Computed values

Pt(111) at a terrace loading of 0.9 F/nm², etch step *Pt + *F → PtF(g) (the Pt is an adatom, and takes F from the terrace), surface area of 1.07 nm² per cell by rev-vdW-DF2//r²SCAN+rVV10 (remark: not checked against measurements; another form of the site takes a further ligand with no barrier; its electronic state is in doubt; the open-shell product is less sure) => overall reaction energy to the desorbed products 3.70 eV
MoOBr(a) → MoO(a) + Br(a) on the Mo(110) facet by r²SCAN+rVV10//rev-vdW-DF2 (remark: this method puts whole depositions too far uphill) => reaction energy E_rxn, non-interacting separate adsorbates 0.09 eV
β-Si3N4(0001) with 6.0 OH and 6.0 NH per nm², carrying the product of O-H* + Ru(tmm)(CO)3 → O-Ru(CO)3(tmm·H)*, reaction Ru(CO)3(tmm·H)* + H2 → Ru(CO)2(tmm·H)(H2)* + CO, 1.50 nm² cell by ωB97M-V//r²SCAN+rVV10 (remark: not checked against measurements; the slab has a lower form) => adsorbed-product state energy with respect to the isolated reactants 0.36 eV, overall reaction energy, separated reactants to separated products 0.53 eV, product desorption energy 0.17 eV
amorphous SiBCN with 8% H (modelled as Si28B24N54C8H10), reaction B-C + HF → B-F + H-C of one molecule with one B-C bond, at one 1.64 Å bond picked for a low product, with the attacked B bonded to 1 N and 2 C, and the leaving C to 2 B and 2 Si at angles of 91°, 117° and 121° to the bond by rev-vdW-DF2 on r²SCAN+rVV10 geometries (remark: the same calculation in r2SCAN+rVV10 missed its lab check on reaction energies; the glass is a bond-switching model; this glass's gap and easiest reactions may be those of defects; the molecule splits at another bond first) => reaction energy ΔE referenced to the isolated molecule and the bare glass, negative if favorable -2.11 eV
bare Ru(0001), reaction Mo(cht)(CO)3 → Mo(cht)(CO)2* + CO* (Mo(cht)(CO)3 = tricarbonyl(cycloheptatriene)molybdenum), 1.01 nm² cell by optB88-vdW//r²SCAN+rVV10 (remark: not checked against measurements) => adsorbed-product state energy with respect to the isolated reactants -4.00 eV
non-crystalline HfO2 with 6.7 surface OH groups per square nanometer, reaction [C4H9N]H* + HfCp(NMe2)3 → [C4H9N]Hf(C5H5)(NMe2)2* + HNMe2 (HfCp(NMe2)3 = (cyclopentadienyl)tris(dimethylamido)hafnium) at a full inhibitor layer of butylamine (bound by BuNH2 + OH* → C4H10N* + H2O; 4.2 per nm²), A = 1.19 nm² per cell by HSE06-D3(BJ)//r²SCAN+rVV10 (remark: not checked against measurements; one patch of a glass that a learned potential made) => adsorbed-product state energy with respect to the isolated reactants 1.55 eV, overall reaction energy, separated reactants to separated products 1.01 eV
wz-CoO(0001) with 5.7 bridging OH nm⁻², as a model of the native oxide on cobalt, reaction C6H6N* + H* → aniline at a full inhibitor layer of aniline (bound by aniline + OH* → C6H6N* + H2O; 3.6 per nm²), A = 1.40 nm² per cell by HSE06-D3(BJ)//r²SCAN+rVV10 (remark: r2SCAN+rVV10 missed its lab check on layers' densities and losses) => reaction energy to the adsorbed products 0.74 eV
the reaction Mo(NH2)I2* → MoI2* + NH2* on Mo/N-terminated β-Mo2N(001) by rev-vdW-DF2 (remark: this method puts whole depositions too far uphill; the program warned about an electronic state) => reaction energy E_rxn, non-interacting separate adsorbates 0.38 eV